Calculations on Mo(PhEt)2 adsorbed on Mo(110) precovered with 0.6 PhEt per nm² (1.75 nm² cell, PhEt: ethylbenzene) with rev-vdW-DF2 yield a nearest-neighbour C_ads–Mo_surf distance of 2.26 angstrom, a longest carbon-carbon bond length in the adsorbate of 1.53 angstrom and a maximum Mo–C bond distance in the adsorbate of 2.46 angstrom.

With DFT (PBEsol), we obtain for P21/c Hf0.5Zr0.5O2 with 3.12% of the cations replaced by Ca, charge-balanced by O vacancies at 1.56% site concentration (on a (111) polar-phase template at 0% epitaxial strain, in its own energetically favored orientation, one Zr16Hf15CaO63 quasirandom configuration) (remark: not checked against measurements; the monoclinic phase is strongly distorted) a film energy relative to the polar orthorhombic phase (Pca2_1) film of 40.0 meV per formula unit.

With DD-PBE0, we obtain for an interstitial O2 molecule in amorphous InGaZnO4 (at a site beside a void where it rests at charge 0 as a triplet O2 molecule, with O bonded to In at 2.62 Å, and O bonded to no metal, Fermi level at the conduction band minimum, against O2 gas) (remark: a learned potential made the glass; not checked against measurements, and a related check on crystals missed; without dispersion; one site in one model) a defect formation energy E^f[X^q] for q = 0 of 0.76 eV and a defect formation energy E^f[X^q] for q = -1 of -0.29 eV.

Calculations on perovskite SrTiO3 with 2 Hf for Ti in 8 formula units (one quasi-random cell, stress-free, space group Cc, pseudocubic axes a ≤ b ≤ c) with r2SCAN+rVV10 (remark: this method missed its lab check; functionals give different space groups; the cell is polar, so this may be a frozen ferroelectric's response; omits the quantum motion that keeps real SrTiO3 non-polar) yield a wavenumber of the soft transverse optical phonon polarised along a of 45 cm^-1, a soft-mode frequency along the b axis of 45 cm^-1, an ω_soft (E ∥ c) of 145 cm^-1, a fractional soft-mode contribution to ε_ion along a of 0.38, a Δε_soft/ε_ion along b of 0.38 and a relative weight of the soft mode in the phonon part of the permittivity (E ∥ c) of 0.25.